Computed values

Calculations on the band of the bend of OH bonded to Si (mixed with the motion of the slab's own bonds; Si-O stretch of OH bonded to Si; the 2nd highest in wavenumber of 3 such; one mode per cell) at the reacting site before the step O-H* + SiMe3(NEt2) → O-SiMe2(NEt2)* + CH4 on amorphous SiO2 slab bearing 4.1 OH per square nanometer of surface (computational cell 1.5 nm² in area) with rev-vdW-DF2 (remark: not checked against measurements; one small patch, and a learned potential made the glass; less sure, as it couples to atoms that were held) yield a surface-normal component of the infrared intensity per cell of 62 km/mol. With r2SCAN+rVV10, we obtain for the band of the bend of NH bonded to two Si (mixed with the antisymmetric Si-N stretch of NH bonded to two Si; the 2nd highest in wavenumber of 3 such; one mode per cell) at the reacting site after the step N-H* + HfBr4 → N-HfBr3* + HBr on β-Si3N4(0001) with 6.0 NH2/nm² and 6.0 NH/nm² (computational cell 1.5 nm² in area) (remark: not checked against measurements; the product may have lower forms) a surface-normal component of the infrared intensity per cell of 12 km/mol.